formula; symmetry; system; theory; result
orthorhombic RhPd3Si2; Pmc2_1, No. 26; -; DFT-r2SCAN; bulk modulus 194 GPa
cubic Zr27C26; Fm-3m, No. 225; -; DFT-r2SCAN; bulk modulus 222 GPa
hexagonal Ta2InC; P6_3/mmc, No. 194; -; DFT-r2SCAN; volume 16.0 Å³ per atom
ZnSbTe; Pnma; (301) surface; DFT-r2SCAN; E_vac − EF 4.94 eV
monoclinic Pt3Ge; C2/m, No. 12; -; DFT-r2SCAN; total magnetic moment per atom 0.00 μB per atom
orthorhombic LiAgCdAl2S5; C222, No. 21; -; r²SCAN+rVV10; total magnetic moment per atom 0.00 μB per atom
rhombohedral SrLaAsTe; R3m, No. 160; -; r²SCAN+rVV10; "density 5.39 g/cm^3; energy relative to competing phases 73 meV/atom; atomization energy per atom 4.80 eV per atom"
orthorhombic PbLa2ZrO7; Imma, No. 74; neutral vacant oxygen site; DFT-r2SCAN; M_tot(with vacancy) − M_tot(pristine) 0.00 μB
HgB4As4S; I-4; -; HSE06 with spin-orbit coupling; "offset of the lowest direct bandgap above the fundamental bandgap (HSE06 hybrid functional with spin–orbit interaction) 0.45 eV; HSE06 energy gap without minus with spin-orbit interaction 0.12 eV"
orthorhombic GaIrO4; Cmmm, No. 65; -; DFT-r2SCAN; total magnetic moment per atom 0.00 μB per atom
orthorhombic Ag3Ga2Te5; Imm2, No. 44; -; DFT-r2SCAN; bulk modulus 46 GPa
rhombohedral CsY4SnSe4; R-3m, No. 166; -; DFT-r2SCAN; bulk modulus 51 GPa